DFT results

Calculations on the removal of one surface atom as PtCl2(g) on initially bare Pt(110), after adsorbing 13.8 Cl per nm² (0.87 nm² cell) with rev-vdW-DF2//r2SCAN+rVV10 (remark: not checked against measurements; a rebuilt layer, which a real surface needn't reach; an upper bound) yield a removal energy (at the easiest site found, with any ligands taken from the surface) of 3.38 eV.
With transition-state theory on optB88-vdW//r2SCAN+rVV10, we obtain for dicarbonyl(methylcyclopentadienyl)(nitrosyl)molybdenum adsorbed on a full inhibitor layer of aniline (bound by aniline → C6H6N* + ½ H2; 2.0 per nm²) on clean tungsten (110) surface (in-plane cell area 1.48 nm²) (remark: not checked against measurements; with estimated vibrations) a Arrhenius activation energy of molecular desorption (250 °C) of 3.32 eV, a log10 of the rate constant of molecular desorption in s⁻¹ (150 °C) of -17.4, a log10 of the rate constant of molecular desorption in s⁻¹ (250 °C) of -9.8 and a log10 of the rate constant of molecular desorption in s⁻¹ (350 °C) of -4.7.
Calculations on the gas-phase dissociation SnCl4(SMe2) → SnCl3(SMe2) + Cl with PBE0-D3(BJ)//ωB97X-D3(BJ) (remark: not checked against measurements) yield a bond dissociation energy at 0 K of 3.32 eV.
With r2SCAN+rVV10, we obtain for the etch step *Ti + *OH + HCl(g) → *Ti-Cl + H2O(g) (HCl turning OH into H2O) on TiN(111), with a full layer of O in the places of the next N, and H on one O in three (0.93 nm² slab cell) (remark: a surface atom is also pulled from its site) a length of the new Ti-Cl bond in the product of 2.22 Å.
With HISS + one-dimensional multiphonon theory with HSE06 coupling, we obtain for N on O's site next to interstitial H in monoclinic HfO2 [P21/c] (on the O site with 3 Hf neighbours at a mean 2.08 Å, net spin 1 μB at charge +3 and 0 μB at charge +2, in a metastable form at charge +2) (remark: one charge is never the lowest (negative U); it has rearranged away from the named sites; the pair isn't bound at some charges; the host also self-traps holes; the repulsion is overstated; such values missed their lab check badly, and real capture can be far faster) a direct multiphonon capture cross-section at 300 K (hole capture at charge +2) of 8.2e-22 cm².
Calculations on Si-H scission by OH⁻ (aq., SiH(GeH3)F-H cluster for SiGe) (3 additional explicit water molecules, 1 M etchant, associative mechanism) with ωB97M-V/SMD//B3LYP-D4 (remark: this method missed its lab check; no saddle was found, so a constrained structure stands in for it; in ωB97M-V/SMD it lies below a neighboring minimum, so is no barrier from that side) yield a Gibbs energy of the first transition state relative to the separated reactants (Si-O forms and H transfer, 25 °C) of 30.3 kJ/mol.
With ωB97M-V//ωB97X-D3(BJ), we obtain for gaseous BiH (name: bismuth monohydride) a Bi 6p share of the extra electron's orbital in the relaxed anion of 98 % and a root-mean-square radius of the extra electron's orbital in the relaxed anion of 2.1 Å.
Calculations on the CTB on (112) in Mo [Im-3m] with RPBE on r2SCAN geometries (remark: not checked against measurements) yield a fault energy of 548 mJ/m².
With r2SCAN-D4//ωB97X-D3(BJ), we obtain for the formation of PtH2(CH3)2(CO)2 from Pt(CH3)2(CO)2 and H2 by gas-phase oxidative addition (remark: the same calculation in ωB97M-V missed its lab check on activation energies) an activation enthalpy at 298 K (from separated reactants, singlet path) of 105.4 kJ/mol.
With ωB97M-V//ωB97X-D3(BJ), we obtain for gaseous TeH(SiMe3) (name: hydrido(trimethylsilyl)tellurium) (remark: not checked against measurements) a vertical ionization energy of 8.15 eV and an adiabatic ionization energy of 7.90 eV.
With HSE, we obtain for V_O with added F near the a-Al2O3/a-InGaZn4O7 interface (at a depth of 0.2 Å in amorphous InGaZn4O7 from interface 2) (remark: one site in one model) a net spin moment (charge state +1) of 0.00 μB, a length of the F atom's shortest bond, to In (charge state +1) of 2.102 Å and an intrinsic atomic orbital (IAO) charge of the F atom (charge state +1) of -0.54 e.
With transition-state theory on r2SCAN+rVV10, we obtain for the reaction Ti-O + H2O → Ti-OH + H-O of one molecule with one Ti-O bond in amorphous TiSi2O6 (at one 1.79 Å bond picked as typical, with the attacked Ti bonded to 4 O, and the leaving O to 1 Si and 1 Ti at an angle of 165° to the bond) (remark: not checked against measurements; a learned potential made the glass; other bonds change too; the attacked bond doesn't fully break; no tunnelling or back reaction) a log10 of the prefactor in s⁻¹ (including the zero-point term, 25 °C) of 13.5, a log10 of the prefactor in s⁻¹ (including the zero-point term, 400 °C) of 13.1 and a log10 of the prefactor in s⁻¹ (including the zero-point term, 900 °C) of 13.0.
Calculations on a surface O atom (bonded to H and Si, and to Hf of the adsorbate; donating an H bond to O; level with the adsorbate-free surface's top heavy atom; one of 3 alike) beside intact adsorbed HfF4 on 4H-SiC(0001) surface functionalized with one OH at each top-layer Si site (adsorbed at an areal density of 1.02/nm²) with r2SCAN+rVV10 (remark: an idealized termination) yield a bond length O-H of 0.98 Å, a bond length O-Si of 1.68 Å, a bond length O-Hf (to the adsorbate) of 2.40 Å and a hydrogen-bond length from H to its acceptor (donated to O) of 2.16 Å.
Calculations on anatase-phase TiO2 with 1 N substituted for O and 1 H inserted interstitially in a cell of 8 formula units (lowest-energy configuration found, zero stress, space group Cm, ideal anatase axes with a ≤ b) with DFT-LDA (remark: not checked against measurements) yield a lattice constant a of 3.732 Å, a lattice constant b of 3.756 Å, a lattice constant c of 9.489 Å, a volume per formula unit of 33.25 Å³ and a largest deviation of a cell angle from 90° of 0.5 degrees.
With ωB97M-V//ωB97X-D3(BJ), we obtain for gaseous MoO2Cl2 (name: dichlorodioxomolybdenum) a O 2p share of the orbital emptied by vertical ionization of 96 % and a root-mean-square radius of the orbital emptied by vertical ionization of 1.6 Å.
With r2SCAN with half a core hole, we obtain for an O atom (neighbours Ga at 1.88 Å (which has 4 O), Ga at 2.02 Å (5 O), In at 2.15 Å (6 O), In at 2.40 Å (6 O); 2.6 Å from the defect) at an O vacancy (charge +2; the missing O was bonded to 2 Ga and 1 Zn; nearest metals Zn at 2.0 Å, Ga at 2.2 Å, Ga at 2.3 Å, Ga at 2.5 Å and Ga at 3.3 Å) in In-Ga-Zn oxide (amorphous, 2:1:1 metal atomic ratio) (remark: such values missed their lab check; a learned potential made the glass) a shift of the onset of the O K-edge absorption (relative to the same atom without the defect) of -0.27 eV and a shift of the centroid of the O K-edge absorption (relative to the same atom without the defect) of -0.43 eV.
Calculations on a C atom (in C2H5Cl3Ta; bonded to 3 H and C) of the adsorbed product of the step O-TaCl4* + BEt3 → O-TaEtCl3* + BEt2Cl (earlier: TaCl5 binds at O-H and loses Cl as HCl) on α-cristobalite SiO2(101) with 4.9 single silanols per nm² (coverage 0.61 per nm²) with r2SCAN ΔSCF on r2SCAN+rVV10 geometries (remark: its lab check passed, but had no case like this; the product may have lower forms) yield a core-level C 1s binding energy (from the vacuum level of the adsorbate-free surface, calibrated to one measured line) of 290.36 eV.
Calculations on the reactant complex of the gas-phase ligand exchange Ru(C2H5)Cp(CO)2 + AlH3 → RuH(C2H5)(CO)2 + AlH2Cp (S = 0) with ωB97X-D3(BJ) yield a Ru-C distance (bond that the reaction breaks) of 2.23 Å, a Ru-C Mayer bond order (bond that the reaction breaks) of 2.04, a Al-H distance (bond that the reaction breaks) of 1.60 Å, a Al-H Mayer bond order (bond that the reaction breaks) of 0.94, a Ru-H distance (bond that the reaction forms) of 3.46 Å and a Ru-H Mayer bond order (bond that the reaction forms) of 0.00.
Calculations on the etch step (*Ge)SiHF2 + HCl(g) → *GeH + SiHClF2(g) (HCl breaking the last Si-Ge back bond) on Ge(111) with a single hydrogen atom chemisorbed on each first-layer germanium atom (A_cell = 1.25 nm²) with r2SCAN+rVV10 (remark: this method missed its lab check on barriers) yield an activation barrier (from the adsorbed state) of 1.21 eV, a transition-state energy (relative to the separated reactants) of 1.02 eV and a reverse barrier (from the adsorbed products) of 1.93 eV.
With HSE, we obtain for a gallium self-interstitial in GaN (most stable geometry for each charge state) (remark: not checked against measurements) a lowest principal value of the elastic dipole (positive if it expands the crystal) (charge +1, Fermi level at the valence band top) of 13.9 eV, a middle principal value of the elastic dipole (positive if it expands the crystal) (charge +1, Fermi level at the valence band top) of 21.5 eV and a highest principal value of the elastic dipole (positive if it expands the crystal) (charge +1, Fermi level at the valence band top) of 37.4 eV.
Calculations on Al on Si's site next to interstitial H in Si2N2O [Cmc21] (charge -1, spin 1/2, about C1 symmetry, nucleus: N with 2 Si at 1.68 Å and 1 Al at 1.84 Å, 2.46 Å from the atom with the most spin) with HSE (remark: this charge is never the stable one) yield a principal ¹⁴N hyperfine value (smallest in size) of 6.15 MHz, a principal ¹⁴N hyperfine value (middle in size) of 6.17 MHz, a principal ¹⁴N hyperfine value (largest in size) of 14.2 MHz and a core-polarization part of the isotropic ¹⁴N hyperfine coupling of -2.37 MHz.
Calculations on electron ionization of gaseous Cr(CO)4 with neutral loss of Cr(CO)3 to leave CO⁺ and 2 free electrons with ωB97M-V//ωB97X-D3(BJ) (remark: the double hybrid and the other functionals disagree; a ground state's spin is unsure) yield a thermochemical threshold energy at 0 K of 15.48 eV.
Calculations on an O atom (bonded to 2 In, 1 Ga and 1 Zn at 1.85 to 2.38 Å) in In-Ga-Zn oxide (amorphous, 1:1:2 metal atomic ratio) (defect-free, melt-quenched sample 5) with r²SCAN (remark: such values missed their lab check; a learned potential made the glass) yield a quadrupole coupling C_Q of ¹⁷O of 3.42 MHz and a field-gradient asymmetry η of 0.32.
Calculations on a free-standing (100) film of 2 cation layers cut from body-centred tetragonal (P42/mnm) AlN (indices based on a 5.3 × 5.3 × 3.1 Å unit cell, bare surfaces) with r2SCAN+rVV10 (remark: this method missed its lab check; the film left that phase as it relaxed, and what it became depends on the search) yield a change from the bulk in the spacing between cation layers 1 and 2 (counted from the surface, mean of both faces) of -21.8 %.
Calculations on V_O near an interface of HfO2/SiO2/Si(001) (1.1 Å into the amorphous HfO2 from interface 2, the first interface of SiO2 with HfO2, total charge 0, reaction: the O vacancy + H2 → 2 H on its cations) with RPBE (remark: one path at one site in one model; the start was held apart, and is no minimum; the H2 is bound to the site; a doubtful saddle; no saddle lies above both ends; not checked against measurements) yield a forward barrier of 0.00 eV.
Calculations on Al_3 cluster on the bare buckled-dimer Si(100) surface in its p(2×2) cell (energetically preferred 3D or upright adsorption geometry) with r2SCAN+rVV10 yield a shortest Al-Al distance within the cluster of 2.64 Å, a shortest distance to a surface Si atom of 2.49 Å, a net Bader charge on the cluster of 2.16 e, a net Hirshfeld spin moment on the cluster of 0.5 μB and an adhesion energy against the free cluster frozen in this shape (positive if bound) of 5.85 eV.
With LAK on r2SCAN geometries, we obtain for an In atom (neighbours O at 2.05, 2.08, 2.13, 2.20 and 2.26 Å; nearest metal Zn at 3.10 Å; 2.15 Å from the defect) at an O vacancy (charge +2; the missing O was bonded to 2 In, 1 Ga and 1 Zn; nearest metals Ga at 2.0 Å, Zn at 2.0 Å, In at 2.2 Å, In at 2.7 Å and In at 2.8 Å) in amorphous InGaZnO4 of low density (5.53 g/cm³) (remark: such values missed their lab check, which had only other elements; a learned potential made the glass) a quadrupole coupling C_Q of ¹¹⁵In of 269 MHz and a field-gradient asymmetry η of 0.79.
Calculations on a freestanding 0.59 nm thick membrane with (101) surface orientation, made of MoSi2 [I4/mmm] (6-atomic-layer slab, both surfaces Si-terminated, unrelaxed spacing of 0.99 Å to the subsurface Mo layer, ordered Cl adlayer (7.4 atoms/nm²) on the top surface, T = 300 K, transport along [010]) with PBEsol on rescaled r2SCAN geometries (remark: not checked against measurements; the adsorbed atoms are so close that they probably repel and overlap) yield a ballistic conductance per width (Fermi level shifted by -0.2 eV) of 3.22 G₀/nm, a ballistic conductance per width (Fermi level shifted by -0.1 eV) of 3.18 G₀/nm, a ballistic conductance per width (Fermi level shifted by +0.1 eV) of 3.11 G₀/nm and a ballistic conductance per width (Fermi level shifted by +0.2 eV) of 3.31 G₀/nm.
Calculations on the gas-phase reaction HfF4(PMe3) → HfF4 + PMe3 with CCSD(T)//PBE0-D3(BJ) (remark: not checked against measurements) yield a bond dissociation enthalpy at 298 K of 83.3 kJ/mol.
With HSE, we obtain for a Si dangling bond (backed by three Si, a centre of the Pb family) near the interface of Si2N2O on Si(001) (0.8 Å into the Si from interface 1, total charge -1, reaction: Si-H + H in a bond of the channel → bare Si + H2) (remark: one path at one site in one model; the bonds that change differ from those named; this method missed its lab check) a forward barrier of 1.09 eV, a reverse barrier of 0.33 eV and a reaction energy (final less initial state) of 0.76 eV.
Calculations on one Kr atom in phosphosilicate glass with one P to eight Si (modelled as Si32P4O74) (at one cell's bottleneck, in a ring of 9 Si, 1 P and 10 O atoms, centred 2.29 Å from the nearest atom of the undisturbed glass, closest contact Kr to O 2.78 Å) with r2SCAN on r2SCAN+rVV10 geometries (remark: not checked against measurements; the glass is a bond-switching model) yield a barrier to permeation (highest point of the easiest path through the glass, relative to the free gas) of 1.82 eV and a barrier to diffusion (highest point of the easiest path through the glass, relative to the lowest site) of 1.52 eV.
Calculations on epsilon-Au3In (cell chosen so that a < b) with r2SCAN + SOC + Boltzmann transport (remark: the same calculation in r2SCAN missed its lab check) yield an electron mean free path at 295 K, as ρλ over the phonon-limited resistivity (along a) of 7.54 nm, an electron mean free path at 295 K, as ρλ over the phonon-limited resistivity (along b) of 6.30 nm, an electron mean free path at 295 K, as ρλ over the phonon-limited resistivity (along c) of 7.05 nm, a current-weighted electron mean free path at 295 K (along a) of 8.02 nm, a current-weighted electron mean free path at 295 K (along b) of 6.85 nm and a current-weighted electron mean free path at 295 K (along c) of 7.49 nm.